Calculated properties

| Formula | Symmetry | Case | Functional | Remark | Substitution energy E$_{sub}$ [eV] |
|---|---|---|---|---|---|
| AuAg$_{3}$ | I4/mmm, no. 139 | Cu$_{\mathrm{Au}}$, 1 out of 8 | r2SCAN+SOC | doubtful: it includes the strain energy of another functional's geometry | 0.63 |